Simulation summary

Compound	Symmetry	System	Method	Remark	Result
CdZnGeSe4	I-4	-	PBEsol	doubtful	mh* (harmonic average over directions) 0.242 m0
Cu2GaSi	P4/mmm	-	MS2	-	DOS within ~0.2 eV of EF 0.338 states/eV per atom
Cu9SnRh2	Immm	-	SG4	-	E_form 0.01 eV atom⁻¹
beryllium sulfide	P-3m1	biaxial ε∥ = -3%, (0001) plane	SevenNet-0+D3(BJ) (machine-learned potential)	-	strain energy 18.73 meV atom⁻¹; mean in-plane stress σ∥ (positive = tensile) -6.464 GPa